DFT results

cubic barium bismuthate (BaBiO3) (Pm-3m)
functional: r²SCAN
remark: the crystal is unstable
energy required to liberate one O2 molecule: 1.71 eV per molecule